{"formula": "unimolecular decomposition of the free TaCl₄(NiPr₂) cation to Cl + TaCl₃(NiPr₂)⁺", "xc": "ωB97M-V//ωB97X-D3(BJ)", "remark": "not checked against measurements; the ion is at best metastable", "dissociation energy at 0 K [eV]": 1.63}
{"formula": "gas-phase dissociation TeH(NHtBu)⁺ → TeH + NHtBu⁺ (rearranged)", "xc": "ωB97M-V//ωB97X-D3(BJ)", "remark": "not checked against measurements; the ion is at best metastable", "dissociation energy at 0 K [eV]": -0.71}